Calculated properties

Task: estimate the SCAN result for B1 C1 In2 Ir2 Rh4 [#139] (remark: doubtful: it includes the strain energy of another functional's geometry).
Answer: formation energy per atom -0.17 eV atom⁻¹

Q: What does LDA give for Al1 B3 N1 P3 [#38] (remark: doubtful: it includes the strain energy of another functional's geometry)?
A: The formation energy per atom is -0.52 eV atom⁻¹.

Q: What does r2SCAN give for Ag1 In1 O1 S1 [#14] (remark: doubtful)?
A: The formation energy per atom is -0.91 eV atom⁻¹.

Task: estimate the rVV10 result for C8H6Cl4 [#2].
Answer: formation energy per atom -0.21 eV atom⁻¹